Q: What does r²SCAN give for Cd on Ga's site next to a vacancy of P in zinc-blende GaP (space group F-43m) (charge -2, atom: Cd with 3 P at 2.59 to 2.74 Å and 3 Ga at 2.74 to 3.19 Å, part of the defect)?
A: The Cd Bader charge q (ground state) is 0.50 e.

Q: What does r²SCAN give for a cadmium substitutional on titanium in titanium disilicide (TiSi₂) (space group No. 63)?
A: The partial charge on cadmium from Bader analysis is 0.45 e, the Cd magnetic moment is 0 Bohr magnetons, the V_rel is 12.2 Å3, the nearest Cd–Si separation is 2.66 Å and the nearest Cd–Ti separation is 3.29 Å.

Task: estimate the r²SCAN result for diffusion of interstitial cadmium in columbium carbide (NbC) (space group No. 225).
Answer: Bader atomic charge of cadmium in the transition-state configuration 0.43 e, local magnetic moment on Cd in the transition state 0 Bohr magnetons, relaxation volume at the saddle point 28.0 Å3, d_min(Cd-C) at the TS 1.98 Å and d_min(Cd-Nb) at the TS 2.33 Å

Q: What does r²SCAN give for diffusion of interstitial cadmium in niobium subnitride (Nb₂N) (space group No. 162)?
A: The Bader charge of Cd in the lowest-energy configuration is -0.90 e, the Cd magnetic moment in the lowest-energy configuration is 0 Bohr magnetons, the relaxation volume in the lowest-energy state is 24.0 Å3 and the nearest cadmium-niobium separation in the lowest-energy state is 2.47 Å.

Q: What does r²SCAN give for a cadmium substitutional on boron in zirconium boride (ZrB₂) (space group No. 191)?
A: The partial charge on cadmium from Bader analysis is -0.76 e, the Cd magnetic moment is 0 Bohr magnetons, the V_rel is 17.8 Å3, the nearest Cd–B separation is 2.09 Å and the nearest Cd–Zr separation is 2.67 Å.

Task: estimate the r²SCAN result for vacancy-assisted cadmium migration in molybdenum hemicarbide (Mo₂C) (space group No. 60) (on the Mo site, paired with a V_Mo, axes a < c < b).
Answer: Bader charge of Cd in the lowest-energy configuration 0.52 e, Cd magnetic moment in the lowest-energy configuration 0 Bohr magnetons, relaxation volume in the lowest-energy state -1.3 Å3, nearest cadmium-carbon separation in the lowest-energy state 2.39 Å and nearest cadmium-molybdenum separation in the lowest-energy state 2.73 Å

Task: estimate the r²SCAN result for an added Cd atom in MoP (space group P-6m2) (having taken the site of one P, which it pushed off).
Answer: partial charge on cadmium from Bader analysis -0.06 e, Cd magnetic moment 0 Bohr magnetons, V_rel 25.4 Å3, nearest Cd–P separation 2.47 Å and nearest Cd–Mo separation 2.58 Å

Q: What does r²SCAN give for vacancy-assisted cadmium migration in IrAl (space group No. 221) (on the Ir sublattice, in a pair with one Ir vacancy)?
A: The Bader charge of Cd in the lowest-energy configuration is -0.31 e, the Cd magnetic moment in the lowest-energy configuration is 0 Bohr magnetons, the relaxation volume in the lowest-energy state is 1.0 Å3, the nearest cadmium-aluminum separation in the lowest-energy state is 2.63 Å and the nearest cadmium-iridium separation in the lowest-energy state is 2.93 Å.